First-principles data

[RPA, on RPBE's structures] NaSrPd4Si4 [Cmmm], (110) surface: RPA adsorption energy of H = -0.51 eV, RPA adsorption energy of CO = -0.38 eV, RPA relative adsorption energy E_ad(H) − E_ad(CO) = -0.14 eV
[r²SCAN] alpha-quartz SiO2 [P3121]: computed bandgap = 6.60 eV [measured: band gap 9.0 eV (quartz, approximate)]